Computed values

When interstitial O near the interface of SiO2 on the polar faces of Al0.25Ga0.75N (2.4 Å into the Al0.25Ga0.75N from interface 2, the N face, (000-1), of Al0.25Ga0.75N against SiO2, bonded to 2 Al + 2 Ga at charge +2, bonded to 2 Al + 1 Ga at charge -2) is calculated with TASK (remark: one site in one model; a metastable level in HSE06; the same calculation in HSE06 missed its lab check), the 0/-1 trap level above the Al0.25Ga0.75N valence band edge is 2.28 eV.
We ran r²SCAN on an O atom (bonded to 2 In and 1 Ga; 2.62 Å from the defect) at interstitial H (charge -1; as H on metal; nearest metals In at 1.8 Å, In at 2.0 Å, Ga at 3.1 Å, Ga at 3.5 Å and Ga at 3.7 Å) in amorphous ternary oxide containing indium and gallium in a mole ratio of 1 to 1 (remark: such values missed their lab check; a learned potential made the glass; usually not the lowest form at this charge) and found that its ¹⁷O NMR quadrupolar coupling parameter C_Q is 4.48 MHz and its asymmetry parameter of the nuclear quadrupole interaction is 0.28.
When gaseous Cr(CO)4(PF3) (name: tetracarbonyl(trifluorophosphine)chromium) is calculated with PBE0-D3(BJ)//ωB97X-D3(BJ) (remark: not checked against measurements; a ground state's spin is unsure), the adiabatic ionization potential is 7.98 eV.
We ran ωB97M-V//ωB97X-D3(BJ) on the gas-phase dissociative ionization e⁻ + Sn(tBu)(NMe2)2 → Sn(tBu)(NMe2) + NMe2⁺ (rearranged) + 2 e⁻ (remark: not checked against measurements) and found that its thermodynamic threshold (T = 0 K) is 6.95 eV.
When the protolysis of Ta(C5H5)(CO)4 with HCl in the gas phase, yielding TaCl(CO)4 + CpH is calculated with transition-state theory with Eckart tunneling on PBE0-D3(BJ)//ωB97X-D3(BJ) (remark: the same calculation in ωB97M-V missed its lab check on rates), the base-10 logarithm of the limiting high-pressure rate constant k∞ in cm³ molecule⁻¹ s⁻¹ at 100 °C is -34.5, the base-10 logarithm of the limiting high-pressure rate constant k∞ in cm³ molecule⁻¹ s⁻¹ at 200 °C is -30.0, the base-10 logarithm of the limiting high-pressure rate constant k∞ in cm³ molecule⁻¹ s⁻¹ at 300 °C is -27.1 and the base-10 logarithm of the limiting high-pressure rate constant k∞ in cm³ molecule⁻¹ s⁻¹ at 400 °C is -25.0.
We ran rev-vdW-DF2 on the band of the O-H stretch of hydrogen-bonded OH bonded to two Hf (one mode per cell) at the reacting site before the step O-H* + InMe3 → O-InMe2* + CH4 on hydroxylated m-HfO2(-111) with 2.3 terminal and 2.3 bridging OH groups per nm² (1.3 nm² supercell) (remark: not checked against measurements) and found that its integrated IR absorption intensity per cell, polarised along the surface normal is 38 km/mol.
We ran HSE06 on r²SCAN geometries on an O atom (bonded to 2 In and 1 Ga at 1.83 to 2.20 Å) in non-crystalline In–Ga–Zn oxide with [In]:[Ga]:[Zn] = 1:3:2 (pristine structure from quench run 8) (remark: such values missed their lab check; a learned potential made the glass) and found that its ¹⁷O NMR quadrupolar coupling parameter C_Q is 3.76 MHz.
When the etch step (*NH)2(*O)Si(OH) + H2O(g) → (*NH)(*O)Si(OH)2 + *NH2 (H2O breaking the Si-N back bond, with a neighbouring group of the surface as the proton's relay) on amorphous Si2N2O with NH2, OH and NH surface densities of 1.7, 3.4 and 3.4 nm⁻², respectively (Si site with initial bond lengths Si-O 1.62, 1.66 Å and Si-N 1.70, 1.73 Å, breaking the 1.73 Å bond, 1.18 nm² cell) is calculated with r²SCAN+rVV10 (remark: its edge-sharing tetrahedra may be unusually reactive; one patch of a glass that a learned potential made; one site of one small amorphous model; the surface is metastable, as it has a lower form), the length of the newly formed Si–O bond in the product is 1.63 Å, the length of the newly formed O–H bond in the product is 0.97 Å and the length of the newly formed N–H bond in the product is 1.01 Å.
When a free-standing (101) film of 6 cation layers cut from tetragonal (P42/nmc) ZrO2 (indexed on a 3.6 × 3.6 × 5.2 Å cell, bare, doped with 1 Ca for Zr and 1 O vacancy per 45 Å² cell, dopants in the second cation layer) is calculated with one-shot HSE06 on r²SCAN+rVV10 orbitals and geometries (remark: the same calculation in r2SCAN+rVV10 missed its lab check; the doped film is only metastable with the dopants in the middle; includes a rearrangement of a face with the dopants in the middle), the energy change on moving Ca from the film's middle to the site, negative if favorable is -0.832 eV per Ca.
When an extra Zr atom in amorphous W39Si23N38 (relaxed from the largest voids, mean over sites) is calculated with RPBE on r²SCAN geometries (remark: the same calculation in r2SCAN missed its lab check; a learned potential made the glass; the glass settled further at some sites; single hops understate the barrier to diffusion), the activation energy of the lowest-barrier elementary jump is 1.79 eV and the solution energy at the transition state of the lowest-barrier hop (bulk Zr reference) is 0.09 eV.
When Pb-doped BaTiO3 perovskite (4 Pb replacing Ba per 8 f.u.) (one quasi-random atomic arrangement, lattice vectors frozen at their stress-free values, symmetry P42mc, pseudo-cubic axes a, b, c from shortest to longest, one domain at 0 K) is calculated with LDA (remark: the same calculation in r2SCAN+rVV10 missed its lab check; the cell is polar, so this may be a frozen ferroelectric's response), the dielectric constant along b between fields of ±1 MV/cm is 197, the electric-field-induced polarisation in the b direction under 1 MV/cm is 17.36 μC/cm² and the Wst (1 MV/cm, E ∥ b) is 7.65 J/cm³.
When the reaction NH3* → NH2* + H* on Ir(211) precovered with 14.6 F per nm² (1.09 nm² cell) is calculated with rev-vdW-DF2 (remark: this method missed its lab check on clean surfaces' barriers; the layer rearranges into a lower form than its reference; the layer rearranges into a higher form than its reference, and a lower one may exist; the layer has a lower arrangement that the search missed; the barrier may be too high, as the path starts above the reactants' lowest state; the surface itself rearranges), the reverse activation barrier from the separately adsorbed products is 1.38 eV.
When the band of the O-H stretch of hydrogen-bonded OH bonded to Hf and two La (one mode per cell) at the reacting site after the step O-H* + HfCl4 → O-HfCl3* + HCl on hydroxylated hexagonal La2O3(0001), with 10.0 OH per nm² (1.2 nm² cell) is calculated with r²SCAN+rVV10 (remark: such values missed their lab check in r2SCAN+rVV10; one of several forms of this termination; the product may have lower forms), the ω_harm is 3608 1/cm and the harmonic frequency with H replaced by D is 2627 1/cm.
We ran GGA-PBEsol on perovskite BaTiO3 with 1 K on the Ba site and 1 Nb on the Ti site in 8 formula units (stress-free SQS, one configuration, sp. gr. Cm, pseudocubic c ≥ b ≥ a) (remark: not checked against measurements) and found that its cell parameter a is 3.993 Å, its b-axis length is 3.993 Å, its unit-cell edge length c is 3.997 Å, its volume per f.u. is 63.72 Å³, its average bond angle at anions shared by neighboring octahedra is 172.7 deg and its maximum deviation from 90° of the angles between lattice vectors is 0.2 deg.
When vacancy-assisted Fe migration in ZrC (space group Fm-3m) (replacing carbon, with a carbon-site vacancy as its partner) is calculated with PBEsol on r²SCAN geometries (remark: not checked against measurements), the solute–vacancy binding energy (positive = attractive) is 0.33 eV.
We ran GGA-PBEsol on the band of the bend of OH bonded to two Zr (the lower in wavenumber of 2 such; one mode per cell) at the reacting site before the step O-H* + O-HfCl3* → (O)2HfCl2* + HCl (earlier: HfCl4 binds at O-H and loses Cl as HCl) on hydroxylated (-111) face of monoclinic-phase ZrO2 with bridge-bonded OH at an areal density of 4.5 nm⁻² (1.3 nm² supercell) (remark: not checked against measurements) and found that its integrated IR absorption intensity per cell, polarised along the surface normal is 0.1 km/mol.
When an In atom (bonded to 6 O; 3.87 Å from the defect) at an O vacancy holding one H (charge -1; as H on metal; the missing O was bonded to 2 In and 1 Zn; nearest metals In at 1.8 Å, In at 1.9 Å, Zn at 2.2 Å, Ga at 2.8 Å and Ga at 3.0 Å) in amorphous InGaZnO4 is calculated with r²SCAN (remark: such values missed their lab check, which had only other elements; a learned potential made the glass; the structure isn't a minimum in HSE06; it may ionize in a larger cell; metals trap two of the electrons, and in HSE06 such forms are almost never as stable as charge +1), the QCC C_Q for In-115 is 323 MHz and the asymmetry parameter of the nuclear quadrupole interaction is 0.14.
We ran binary-encounter-Bethe (BEB) theory on G0W0 levels//ωB97X-D3(BJ) on gaseous Cu(acac)(C2Me2) (name: (acetylacetonato)(2-butyne)copper) (remark: not checked against measurements) and found that its total ionization cross section at an incident electron energy of 10 eV is 0.607 Å², its total ionization cross section at an incident electron energy of 12 eV is 1.65 Å², its total ionization cross section at an incident electron energy of 15 eV is 3.89 Å², its total ionization cross section at an incident electron energy of 20 eV is 9.84 Å², its total ionization cross section at an incident electron energy of 30 eV is 18.8 Å² and its total ionization cross section at an incident electron energy of 50 eV is 27.0 Å².
We ran harmonic transition-state theory on optB88-vdW//rev-vdW-DF2 on H2O(ads) → OH(ads) + H(ads) on Mo(321) at a (CH3)3CN precoverage of 3.0 nm⁻² (1.67 nm² surface supercell) (remark: the same calculation in rev-vdW-DF2 missed its lab check on clean surfaces' barriers; the layer has a lower arrangement that the search missed; counts from the reactant's rearranged layer; the top may be too high, as its layer is in a higher form than the reactant's; the search may have missed a lower arrangement of the layer; any barrier to entering the layer is left out) and found that its log10 γ (reaction probability per gas-phase collision with the surface, no blocking by the layer, 300 °C) is 0.0.
When an unsaturated bond on Ge coordinated by three O atoms close to where nitrided GeO2 meets the Ge(001) surface (5.1 Å into the amorphous GeO2 from interface 1, total charge 0, reaction: Ge• + HF → Ge-F + H) is calculated with LC-ωPBE (remark: one path at one site in one model; the released atom ends up bonded, not free; an end point may not be fully relaxed; not checked against measurements), the relative energy of the initial state (zero: separated neutral dangling bond and HF gas molecule) is -0.21 eV.
We ran G0W0@ωB97X-D3(BJ)//ωB97X-D3(BJ) on gaseous Mn(OH) (name: hydroxomanganese) (remark: not checked against measurements) and found that its ionisation energy of occupied level 1, counted from the highest, degenerate levels grouped is 7.5 eV, its ionisation energy of occupied level 2, counted from the highest, degenerate levels grouped is 10.4 eV, its ionisation energy of occupied level 3, counted from the highest, degenerate levels grouped is 10.8 eV, its ionisation energy of occupied level 4, counted from the highest, degenerate levels grouped is 12.0 eV, its ionisation energy of occupied level 5, counted from the highest, degenerate levels grouped is 13.3 eV and its ionisation energy of occupied level 6, counted from the highest, degenerate levels grouped is 13.4 eV.
We ran HSE06 on r²SCAN geometries on an O atom (bonded to 4 Zn; 2.91 Å from the defect) at interstitial H (charge -1; as H on metal; nearest metals Zn at 1.8 Å, Ga at 1.8 Å, Zn at 2.2 Å, Zn at 2.5 Å and Zn at 2.7 Å) in non-crystalline In–Ga–Zn oxide with [In]:[Ga]:[Zn] = 1:1:4 (remark: such values missed their lab check; a learned potential made the glass; usually not the lowest form at this charge) and found that its ¹⁷O NMR quadrupolar coupling parameter C_Q is 1.81 MHz.
When the etch step *GaF + *N + HF(g) + H2O(g) → *GaF-F + *N-H + H2O(g), where F is shared with Ga (HF splitting its H-F bond over GaF and N, with H2O as the proton's relay) on GaN(0001) at θ(F) = 0.75 ML with respect to top-layer Ga (initial d(N–Ga) = 1.95, 1.97, 1.98, 1.99 Å at one N site, 1.05 nm² supercell) is calculated with RPBE//r²SCAN+rVV10 (remark: not checked against measurements; other bonds change too; the polar slab has an unscreened field), the E_coads of both molecules before reaction (negative if bound) is -1.81 eV.
We ran rev-vdW-DF2 on an ordered monolayer of the alkene C12H7F17 (C-H* + R-CH=CH2 → C-CH2CH2R*, R = 1H,1H,2H,2H-perfluorodecyl) on H-capped diamond(111), each top C atom bonded to exactly one H (2.61 molecules per square nanometre, with 1 in the computational cell) (remark: this kind of calculation missed its lab check) and found that its z_max(molecules) − z_max(uncoated surface), excluding H atoms is 13.3 Å.
We ran r²SCAN on an O atom (bonded to 3 In at 2.04 to 2.11 Å) (the higher in coupling of 2 such) in In2O3 in the amorphous phase (pristine structure from quench run 5) (remark: such values missed their lab check; a learned potential made the glass) and found that its ¹⁷O NMR quadrupolar coupling parameter C_Q is 5.34 MHz and its asymmetry parameter of the nuclear quadrupole interaction is 0.33.
We ran r²SCAN+rVV10//rev-vdW-DF2 on the reaction Al(N(CH3)2)(iPr-amd)* → Al(N(CH3)2)* + iPr-amd* on Al/Cu-terminated η2-CuAl(001) (axes b < c < a) (iPr-amd: N,N'-diisopropylacetamidinate) (remark: the same calculation in rev-vdW-DF2 missed its lab check; the barrier may be too low, as DFT didn't follow the whole path; DFT didn't follow the whole path) and found that its activation energy (Ea) relative to the adsorbed reactant state is 1.12 eV.
We ran r²SCAN on a suspended 0.63 nm diameter [100]-oriented nanowire of Pt2Si (space group I4/mmm) (8-atom Pt5Si3 repeat unit, axial transport at 300 K) (remark: not checked against measurements; partly reconstructed from the ideal cut) and found that its ballistic conductance at -0.2 eV relative to the Fermi level is 3.68 G₀, its ballistic conductance at -0.1 eV relative to the Fermi level is 2.91 G₀, its ballistic conductance at +0.1 eV relative to the Fermi level is 1.92 G₀ and its ballistic conductance at +0.2 eV relative to the Fermi level is 2.00 G₀.
When the product-side complex on the gas-phase ligand-exchange pathway from Mo(CH3)2Cl2 + Al(CH3)3 to Mo(CH3)3Cl + Al(CH3)2Cl (triplet multiplicity) is calculated with PBE0-D3(BJ)//ωB97X-D3(BJ) (remark: not checked against measurements), the ΔH(298 K) relative to separated reactants is -103.4 kJ mol⁻¹.
We ran r²SCAN+rVV10 on the band of the antisymmetric N-C stretch of CH3 bonded to N (the higher in wavenumber of 2 such; 2 modes per cell) at the reacting site after the step O-H* + HfCp(NMe2)3 → O-Hf(NMe2)3* + CpH on OH-terminated α-cristobalite SiO2(101) with 4.9 single Si-OH groups per nm² (1.6 nm² supercell) (remark: such values missed their lab check in r2SCAN+rVV10; the product may have lower forms) and found that its harmonic frequency ω of the band's lowest-frequency mode is 1167 1/cm and its maximum harmonic wavenumber among the band's modes is 1174 1/cm.
When a C atom (in C2H6Ga; bonded to 3 H and Ga; one of 2 alike) of the adsorbed product of the step O-H* + GaMe3 → O-GaMe2* + CH4 on hydroxylated anatase TiO2(001) slab with 4.7 terminally bound OH per nm² of surface (areal coverage of 0.78 per square nanometer) is calculated with r²SCAN+rVV10 (remark: the real surface's full reconstruction is left out; the product may have lower forms), the bond length d(C-H) is 1.09 Å, the bond length d(C-Ga) is 1.95 Å and the height relative to the topmost heavy atom of the surface before adsorption is 2.2 Å.
We ran r²SCAN on a Ga atom (bonded to 5 O; 3.27 Å from the defect) at interstitial H (charge +1; as a hydroxyl; nearest metals Ga at 2.5 Å, In at 2.9 Å, In at 2.9 Å, Ga at 3.0 Å and Ga at 3.2 Å) in amorphous In-Ga oxide (In:Ga = 1:2) (remark: not checked against measurements; a learned potential made the glass; the structure isn't a minimum in HSE06; without the cell's charged background, about 0.2 eV higher per unit of positive charge; with the core hole its sign may differ) and found that its Ga 1s binding energy shift without final-state effects, relative to the Ga average in the defect-free film is -0.10 eV and its defect-induced initial-state shift in the Ga 1s binding energy of the same atom is 0.35 eV.
When Mo(i) in cubic ZnS is calculated with DD-RSH-CAM (remark: a lower state may be missing; less sure for a partly filled d or f shell; this method missed its lab check), the (+3/+2) CTL above the VBM is 1.27 eV, the (+3/+2) CTL below the CBM is 2.82 eV, the (+2/+1) CTL above the VBM is 2.19 eV, the (+2/+1) CTL below the CBM is 1.90 eV, the (+1/0) CTL above the VBM is 3.14 eV and the (+1/0) CTL below the CBM is 0.95 eV.